Calculated properties

Within r2SCAN meta-GGA, Ge on Si's site next to interstitial Li in alpha-quartz SiO2 (P3221) (charge -1) is found to have an avg. Bader charge (2 O sites, 4.6 Å from defect center) of -1.64 e.
Ca_Hf-S_O in m-hafnium(IV) oxide (charge 0, on the O site with 3 Hf at 2.04 to 2.14 Å, atom: O with 1 S at 1.70 Å, 2 Hf at 2.11 to 2.44 Å and 1 Ca at 2.24 Å, 1.7 Å from the defect) was studied in r2SCAN meta-GGA, where its ground-state Bader charge of O equals -1.19 e and its defect-induced change in the Bader charge on oxygen equals 0.10 e.